First-principles data

Crystal, System, Theory, Remark, "Reaction energy per added molecule (on going from 3.49 to 4.07 per nm², negative if favourable) [eV]", "Reaction energy per added molecule (on going from 4.07 to 4.88 per nm², negative if favourable) [eV]"
"4H-SiC(0001), with one OH on each top Si atom", "ordered monolayer of the silanetriol C12H25F3O3Si (O-H* + R-Si(OH)3 → O-Si(OH)2R* + H2O, R = 12,12,12-trifluorododecyl)", BEEF-vdW on rev-vdW-DF2 geometries, "not checked against measurements; on the hexagonally stacked one of this polytype's two terraces; the silanes aren't cross-linked; a small difference, which magnifies errors", -0.4, 4.7